DFT results

Formula  Space group  Case  Theory  Remark  Result
BrCl2Cs3(10-10) surface  P-3m1  thickness t = 8.6 Å  r2SCAN  -  E_surf 0.3 J/m^2
Al2Cu2FeHf2Pd  Pmm2  Au substituting for Pd (AuPd), sublattice concentration 1/4  PBEsol  -  density of states within about 0.4 eV of the Fermi energy 0.526 states/eV per atom; total spin moment m_s of the cell 0.000 μ_B; maximum local spin moment 1.331 μ_B
Cd3Hg2Se5(11-20) surface  R3m  thickness t = 6.5 Å  HSEsol  -  electron affinity 4.2 eV
CuIr3La2P4  P-4m2  neutral La vacancy (VLa), relative to the pure elements, supercell of 30 atoms  PET-OMAD-S (machine-learned potential)  -  E_f 4.5 eV
Al2CoY  -  (001) slab, approximately 14 Å thick, with Si on the outermost Al sites  PBEsol  -  nearest-neighbor distance averaged over all atoms 2.453 Å; thickness between the outermost atoms 12.44 Å; distance from a substituent to the closest unsubstituted atom of the slab 2.270 Å
Bi2Br2MgMnS4  C2/m  -  PET-OMat-S (machine-learned potential)  not the ground state  B_0 34 GPa
IrRu5Ti6(0 0 1) surface  Immm  thickness t = 6.5 Å  r2SCAN  -  nearest-neighbor distance averaged over all atoms 2.607 Å; separation of the film's two opposite outermost atomic planes 4.388 Å; shortest interatomic distance d_min 2.551 Å
AsBrCd3Cl2  Pm  neutral Cl vacancy (VCl) (2-fold site), 28 atoms per supercell  r2SCAN  -  average outward relaxation of the first-neighbor shell around the defect -0.363 Å; maximum atomic displacement in the host lattice 0.505 Å
Bi2Pd4Sb2Sr3  P-3m1  neutral Pd vacancy (VPd) (8-fold site), relative to the pure elements, supercell of 44 atoms  rev-vdW-DF2  doubtful: it includes the strain energy of another functional's geometry  E_f 0.3 eV
Al3PtTaTi(1 1 0) surface  Amm2  thickness t = 8.2 Å  r²SCAN+SOC  -  work function 4.2 eV
α-PbO2-type tin dioxide  -  Y substituting for Sn (YSn), sublattice concentration 1/8  MACE-MPA-0 (machine-learned potential)  -  substitutional energy -3.4 eV
Cl6LaNa3(10-10) surface  R-3  thickness t = 8.1 Å  PBEsol  doubtful: the cell, or its vacuum, may be too small for this result  E_surf 0.2 J/m^2
ScTiNi2  P4/mmm  (110) surface, 6.4 Å film  LDA  -  computed electronic band gap 0.0 eV
Ba2LiO6Ru(1 1 0) surface  Fm-3m  thickness t = 8.5 Å  r²SCAN+D3(BJ)-ATM  doubtful: it includes the strain energy of another functional's geometry  E_surf 0.8 J/m^2
kesterite Cu2GeTe4Zn  -  P substituting for Cu (PCu) (site 2 of 2), sublattice concentration 1/8  HSE06  -  substitutional energy 3.2 eV
Cd5MgTe6(0 1 0) surface  Cm  thickness t = 13.7 Å  vdW-DF2  -  electron affinity 4.5 eV